Q: What does PBEsol give for the (110) surface of Ga2PBi (I-42d) (4.2 Å film)?
A: The theoretical bandgap energy is 1.23 eV.

Task: estimate the HSE06 result for Ti2Pt2InBi (I-42d).
Answer: theoretical minimum direct band gap 1.169 eV

Q: What does MACE-MPA-0 (machine-learned potential) give for the Zn2Ca3Si4 (010) surface (C2/m) (6.1 Å film) (remark: doubtful: the cell's symmetry or starting geometry may have kept it from a lower structure)?
A: The surface formation energy is 0.98 J/m2.

Task: estimate the LDA result for Sb on the Se site in GaPSe4 (P-42c) (1 in 32) (remark: doubtful: it includes the strain energy of another functional's geometry).
Answer: substitutional energy 1.32 eV

Q: What does PBEsol+DMFT give for the (11-20) surface of InMnGaF6 (P312) (10.9 Å film)?
A: The maximum long-time d-shell magnetic moment in the paramagnetic phase is 4.922 μB and the largest instantaneous d-shell magnetic moment is 4.929 μB.

Task: estimate the r2SCAN result for Ag on the Cd site (site 2 of 3) in Zn3Cd3SeTe5 (P1) (1 in 6).
Answer: theoretical largest eigenvalue gap in the neighborhood of the Fermi level 0.643 eV and theoretical energy gap between occupied and unoccupied states 0.000 eV

Q: What does HISS give for the AlRh4 (110) surface (I4/m) (8.4 Å film)?
A: The theoretical bandgap energy is 0.00 eV.

Q: What does r2SCAN give for the PtY5S4 (100) surface (I4/mmm) (5.9 Å film)?
A: The mean NN distance is 2.715 Å, the geometric slab thickness excluding atomic radii is 4.101 Å and the closest atom–atom distance is 2.638 Å.

Task: estimate the PBEsol result for the ZnIrLa (11-20) surface (P-6m2) (10.8 Å film).
Answer: N(E) within ~0.2 eV of EF 0.461 states/eV per atom

Task: estimate the PET-OMat-S+D3(BJ) (machine-learned potential) result for Sn substituting for In (site 2 of 2) in In2Al5As5Sb2 (Cm) (1 in 6).
Answer: substitutional energy 0.54 eV

Task: estimate the r²SCAN+SOC result for a neutral vacancy on the C sublattice (site 1 of 2) in TaTi6SiC4 (P-6m2) (48-atom cell, from the pure elements) (remark: doubtful: it includes the strain energy of another functional's geometry).
Answer: E_form 2.55 eV

Task: estimate the optB88-vdW result for Sc4Pd2NiZn (R-3m).
Answer: N(E) within ~0.4 eV of EF 0.768 states/eV per atom

Q: What does HSE06 give for SnPb2CaTe4 (P2/m)?
A: The theoretical bandgap energy is 0.91 eV.

Q: What does r2SCAN give for Ru3MoSi2 (P4/mmm)?
A: The N(E) within ~0.2 eV of EF is 0.367 states/eV per atom.

Q: What does HSE06 give for Tc2P3 (C2/m)?
A: The theoretical bandgap energy is 0.00 eV.

Q: What does PBEsol give for a thin film exposing the (100) face of Sc4SiPS2 (about 10 Å thick, with Lu for the outermost Sc)?
A: The workfunction is 3.55 eV.